amorphous SiO2 with 2.1 OSiMe3 and 2.1 OH per nm², recoil ejection of H from the surface, 1.45 nm² slab at 0 K, outermost H launched along the outward normal, 1 bond to substrate C by DFT-r2SCAN (remark: a learned potential made the glass) -> d(H–C) for the bond to the surface before the kick 1.10 Å, Bader charge on the kicked H atom before the kick 0.04 e, average Bader charge on the bonded C neighbours prior to recoil -0.81 e